SrZnF₅ in C2/c was studied in r²SCAN, where its effective mass of holes in the c direction equals 1.6 m_e. Within r²SCAN+rVV10, CsRbNaI₃ in P2₁/m is found to have a principal component of the electric field gradient at the cesium site of 2.42 ×10²¹ V/m², a Cs quadrupolar asymmetry parameter ηQ of 0.18, a magnitude of e²qQ/h at the Cs site of 0.201 MHz, a highest-frequency Cs NQR line of 0.043 MHz, a principal component of the electric field gradient at the rubidium site of -1.39 ×10²¹ V/m² and a Rb quadrupolar asymmetry parameter ηQ of 0.10. Within r²SCAN, Pd8SnTe2 in C2/m is found to have a number of 4d electrons per palladium atom in filled states of 9.3, a centroid of the occupied Pd 4d PDOS (EF = 0) of -2.85 eV, a number of 5s electrons per tin atom in filled states of 1.4, a centroid of the occupied Sn 5s PDOS (EF = 0) of -8.15 eV, a number of 5p electrons per tin atom in filled states of 2.5 and a centroid of the occupied Sn 5p PDOS (EF = 0) of -4.20 eV. Within r²SCAN+U+rVV10, RbLiFe2Cl6 in P1 is found to have an E_form of -1.53 eV/atom. BiMgF₅ in Immm was studied in r²SCAN, where its mean Bi Bader volume equals 18.2 Å3, its mean Mg Bader volume equals 4.4 Å3 and its mean F Bader volume equals 16.8 Å3. Within r²SCAN, Ba₂CdAl₇ in P4̄m2 is found to have a Ba-5d N(EF) per eV per Ba atom of 0.27, a Cd-4d N(EF) per eV per Cd atom of 0.012 and an Al-3p N(EF) per eV per Al atom of 0.21. Within r²SCAN, Ti₅Rh₄Cu in P4/mmm is found to have a λ at the reflectance dip of 540 nm and a reflectivity at the dip of 36 %. Fe5Si in P-3m1 was studied in r²SCAN, where its unscreened Drude plasma energy equals 5.26 eV, its lowest bare plasma energy over all polarisations equals 4.31 eV, its lowest plasmon frequency equals 18.38 eV, its plasmonic quality factor −ε1/ε2 at 633 nm equals 0.38, its opaque-surface solar absorptance α_sol equals 39 % and its visible light transmittance of a 10 nm film equals 29 %. NaCaF₃ in Pnma was studied in r²SCAN, where its shortest Ca–F distance equals 2.23 Å and its shortest Na–F distance equals 2.26 Å. Within r²SCAN, AgInGaSn in Pmm2 is found to have a principal component of the electric field gradient at the gallium site of -1.87 ×10²¹ V/m², a Ga quadrupolar asymmetry parameter ηQ of 0.04, a magnitude of e²qQ/h at the Ga site of 7.74 MHz, a highest-frequency Ga NQR line of 3.87 MHz, a principal component of the electric field gradient at the tin site of 7.88 ×10²¹ V/m² and a Sn quadrupolar asymmetry parameter ηQ of 0.44. Pt₂InGa₃ in Pmc2₁ was studied in r²SCAN, where its volume-normalized absorption cross section of a small nanosphere in water (400–700 nm) equals 15 μm²/μm³ and its volume-normalized absorption cross section of a small nanosphere in water (700–1350 nm) equals 4.6 μm²/μm³. Within r²SCAN+rVV10, C₁₀H₁₀N₂O in P1̄ is found to have a conduction-band effective mass of 5.00 m_e. Sr₆Au₂NS in P2₁/c was studied in r²SCAN+rVV10, where its Sr-4d N(EF) per eV per Sr atom equals 0.64, its Au-5d N(EF) per eV per Au atom equals 0.032, its N-2p N(EF) per eV per N atom equals 0.31 and its S-3p N(EF) per eV per S atom equals 0.14. Cr₃Pd₇ in C2/m was studied in r²SCAN (remark: metallic, and in good metals electrons carry most of the heat), where its Pugh's ratio B/G equals 2.64, its longitudinal wave speed cL equals 4.90 km s⁻¹, its sound velocity vT (shear mode) equals 2.46 km s⁻¹, its average sound velocity equals 2.76 km s⁻¹, its Debye temperature equals 335 K and its minimum lattice contribution to the thermal conductivity equals 0.91 W/(m K). Sc₆BiAs₂S₃ in C2/m was studied in r²SCAN, where its elastic constant C46 equals -10.2 GPa. Within r²SCAN, TlSbB₂O₆ in Cc is found to have a principal component of the electric field gradient at the thallium site of -7.39 ×10²¹ V/m², a Tl quadrupolar asymmetry parameter ηQ of 0.27, a principal component of the electric field gradient at the antimony site of -7.55 ×10²¹ V/m², a Sb quadrupolar asymmetry parameter ηQ of 0.78, a magnitude of e²qQ/h at the Sb site of 99.1 MHz and a highest-frequency Sb NQR line of 27.2 MHz.